{"compound": "RhSbTe", "space_group": "Pca21", "method": "r2SCAN", "electron density of states mass [m_e]": 1.3, "effective density of conduction states at 300 K [per cm³]": 3.8e+19, "distance to the next conduction band [eV]": 0.14, "hole mass [m_e]": 0.32, "hole density of states mass [m_e]": 1.4, "effective density of valence states at 300 K [per cm³]": 4e+19}
{"compound": "YBiTe", "space_group": "I4/mmm", "method": "HSE06", "calculated band gap [eV]": 0.00}
{"compound": "Pd3Ag8", "space_group": "C2/m", "method": "r2SCAN", "interband ε2 (0.5 eV)": 60, "interband ε2 (0.75 eV)": 32, "interband ε2 (1 eV)": 9.7, "interband ε2 (1.25 eV)": 6.7, "interband ε2 (1.5 eV)": 8.3, "interband ε2 (2 eV)": 10}
{"compound": "BaCaRh2Ge2", "space_group": "P4mm", "method": "r²SCAN+rVV10", "wavelength (dip in reflectance) [nm]": 470, "reflectance (dip in reflectance) [%]": 33}